| formula | symmetry | case | method | remark | activation volume for migration (positive when the barrier increases with pressure) [Å^3] |
|---|---|---|---|---|---|
| Nb | Im-3m | Mg migration by the vacancy mechanism, path: the lowest for long-range travel, on Nb's site, paired with a vacancy of Nb | DFT-PBEsol | a rival form or path lies close; this method missed its lab check | -0.3 |